First-principles data

compound & symmetry & method & theoretical density [g/cm3] & decomposition energy ΔEd (compound minus competing phases) [meV/atom] \\
\hline
K2BaO2 (potassium barium oxide) & No. 166 & r2SCAN+D4 & 3.54 & 69 \\